Simulation summary

1. TaPd$_{2}$ intermetallic in Immm, No. 71, (100) face, 7.1 Å thick film: r²SCAN surface energy per unit area 2.4 J m⁻²
2. Pb$_{2}$CdSeTe$_{2}$ in C2/m, No. 12, (110) face, 8.3 Å thick film: WC electron affinity (EA) 3.5 eV